orthorhombic VRuPtAu (space group Pmmm, No. 47), -1.5% (100) biaxial strain / DFT (r2SCAN) (remark: doubtful) / longest distance from V to its first shell of neighbours 2.781 Å / strain normal to the (100) plane 1.741 %
monoclinic Ca$_{5}$VO$_{6}$ (space group C2/m, No. 12), uniaxial [010] strain of +2% / hybrid DFT (HSE06) (remark: not the ground state) / longest distance from V to its first shell of neighbours 2.301 Å / mean transverse strain -0.442 %